Na6AgF12 [R-3] by DFT-r2SCAN => Ag 4d electron count per atom (filled states) 8.9, occupied Ag 4d band center relative to the Fermi level -3.64 eV, F 2p electron count per atom (filled states) 5.6, occupied F 2p band center relative to the Fermi level -2.70 eV
ZnRhCoZr [F-43m] by DFT-r2SCAN => Zn 3d electron count per atom (filled states) 9.9, occupied Zn 3d band center relative to the Fermi level -6.97 eV
SrFeP [P4/nmm] by r2SCAN+rVV10 => Fe 3d electron count per atom (filled states) 6.9, occupied Fe 3d band center relative to the Fermi level -2.79 eV, P 3p electron count per atom (filled states) 4.3, occupied P 3p band center relative to the Fermi level -4.11 eV
Pt5P2 [C2/c] by DFT-r2SCAN => Pt 5d electron count per atom (filled states) 8.8, occupied Pt 5d band center relative to the Fermi level -3.89 eV, P 3p electron count per atom (filled states) 3.4, occupied P 3p band center relative to the Fermi level -5.93 eV
Au₇Cu₂Pd₃ [Fmmm] by DFT-r2SCAN => Pd 4d electron count per atom (filled states) 9.5, occupied Pd 4d band center relative to the Fermi level -2.27 eV, Cu 3d electron count per atom (filled states) 9.8, occupied Cu 3d band center relative to the Fermi level -2.14 eV, Au 5d electron count per atom (filled states) 9.7, occupied Au 5d band center relative to the Fermi level -4.29 eV
Zn₈Rh₃ [C2/m] by DFT-r2SCAN => Rh 4d electron count per atom (filled states) 8.9, occupied Rh 4d band center relative to the Fermi level -2.26 eV, Zn 3d electron count per atom (filled states) 10, occupied Zn 3d band center relative to the Fermi level -7.43 eV
C₂₀H₁₄N₂O₂ [P2₁/c] by r2SCAN+rVV10 => N 2p electron count per atom (filled states) 3.6, DOS-weighted average of E − E_VBM over occupied N 2p states -4.14 eV
AlCoFe₂C [P4/mmm] by DFT-r2SCAN => Fe 3d electron count per atom (filled states) 6.7, occupied Fe 3d band center relative to the Fermi level -2.68 eV, Co 3d electron count per atom (filled states) 7.7, occupied Co 3d band center relative to the Fermi level -2.55 eV, Al 3p electron count per atom (filled states) 2.5, occupied Al 3p band center relative to the Fermi level -3.87 eV
PtPd₂Sb [F-43m] by DFT-r2SCAN => Pd 4d electron count per atom (filled states) 9.4, occupied Pd 4d band center relative to the Fermi level -2.84 eV, Pt 5d electron count per atom (filled states) 9.1, occupied Pt 5d band center relative to the Fermi level -3.43 eV, Sb 5s electron count per atom (filled states) 1.6, occupied Sb 5s band center relative to the Fermi level -10.46 eV
SrLaPt2P2 [P63/mmc] by DFT-r2SCAN => P 3p electron count per atom (filled states) 4.0, occupied P 3p band center relative to the Fermi level -3.51 eV
PdZr₂As₂ [P6₃/mmc] by DFT-r2SCAN => As 4p electron count per atom (filled states) 3.8, occupied As 4p band center relative to the Fermi level -4.29 eV
Ca2Pt3Ge4 [Cmce] by DFT-r2SCAN => Pt 5d electron count per atom (filled states) 9.0, occupied Pt 5d band center relative to the Fermi level -4.10 eV, Ge 4s electron count per atom (filled states) 1.6, occupied Ge 4s band center relative to the Fermi level -8.93 eV, Ge 4p electron count per atom (filled states) 3.0, occupied Ge 4p band center relative to the Fermi level -3.67 eV
Fe3Co2 [I4/mmm] by DFT-r2SCAN => Fe 3d electron count per atom (filled states) 6.7, occupied Fe 3d band center relative to the Fermi level -3.22 eV, Co 3d electron count per atom (filled states) 7.8, occupied Co 3d band center relative to the Fermi level -2.93 eV
C₂₀H₂₄CoN₁₄O₄ [P-1] by r2SCAN+rVV10 => N 2p electron count per atom (filled states) 3.3, DOS-weighted average of E − E_VBM over occupied N 2p states -5.08 eV, H 1s electron count per atom (filled states) 0.6, DOS-weighted average of E − E_VBM over occupied H 1s states -7.13 eV
MoTi [Pmmn] by DFT-r2SCAN => Ti 3d electron count per atom (filled states) 2.9, occupied Ti 3d band center relative to the Fermi level -1.32 eV, Mo 4d electron count per atom (filled states) 5.3, occupied Mo 4d band center relative to the Fermi level -2.13 eV
Rh2Cu2Zn3 [R-3m] by DFT-r2SCAN => Rh 4d electron count per atom (filled states) 8.8, occupied Rh 4d band center relative to the Fermi level -2.08 eV, Cu 3d electron count per atom (filled states) 9.8, occupied Cu 3d band center relative to the Fermi level -2.81 eV, Zn 3d electron count per atom (filled states) 10, occupied Zn 3d band center relative to the Fermi level -7.19 eV
Ba3ZnIn [P21/c] by DFT-r2SCAN => Ba 5p electron count per atom (filled states) 6.0, occupied Ba 5p band center relative to the Fermi level -14.47 eV, Zn 3d electron count per atom (filled states) 10, occupied Zn 3d band center relative to the Fermi level -7.28 eV, In 5s electron count per atom (filled states) 1.6, occupied In 5s band center relative to the Fermi level -5.04 eV
Co₂HfY₂ [Immm] by DFT-r2SCAN => Y 4d electron count per atom (filled states) 2.1, occupied Y 4d band center relative to the Fermi level -1.80 eV, Hf 5d electron count per atom (filled states) 3.1, occupied Hf 5d band center relative to the Fermi level -1.66 eV, Co 3d electron count per atom (filled states) 7.9, occupied Co 3d band center relative to the Fermi level -1.78 eV
FeRhSb6 [C2/m] by DFT-r2SCAN => Fe 3d electron count per atom (filled states) 6.9, occupied Fe 3d band center relative to the Fermi level -1.88 eV, Rh 4d electron count per atom (filled states) 8.4, occupied Rh 4d band center relative to the Fermi level -2.84 eV, Sb 5s electron count per atom (filled states) 1.7, occupied Sb 5s band center relative to the Fermi level -9.28 eV
C14H10N2O [P21] by r2SCAN+rVV10 => C 2p electron count per atom (filled states) 2.7, DOS-weighted average of E − E_VBM over occupied C 2p states -5.10 eV, H 1s electron count per atom (filled states) 0.7, DOS-weighted average of E − E_VBM over occupied H 1s states -6.17 eV, O 2p electron count per atom (filled states) 4.6, DOS-weighted average of E − E_VBM over occupied O 2p states -4.86 eV
K4Al2Nb11O20F [I4/mmm] by DFT-r2SCAN => O 2p electron count per atom (filled states) 5.0, DOS-weighted average of E − E_VBM over occupied O 2p states -5.04 eV, F 2p electron count per atom (filled states) 5.7, DOS-weighted average of E − E_VBM over occupied F 2p states -6.28 eV
SnIrRhZr [F-43m] by DFT-r2SCAN => Sn 5s electron count per atom (filled states) 1.3, occupied Sn 5s band center relative to the Fermi level -9.20 eV, Sn 5p electron count per atom (filled states) 2.8, occupied Sn 5p band center relative to the Fermi level -4.66 eV
IrSr₆Ba₃ [Cmcm] by DFT-r2SCAN => Ba 5p electron count per atom (filled states) 6.0, occupied Ba 5p band center relative to the Fermi level -14.58 eV, Ir 5d electron count per atom (filled states) 8.9, occupied Ir 5d band center relative to the Fermi level -1.82 eV
PdCoSb₄ [P2/m] by DFT-r2SCAN => Sb 5p electron count per atom (filled states) 3.3, occupied Sb 5p band center relative to the Fermi level -3.15 eV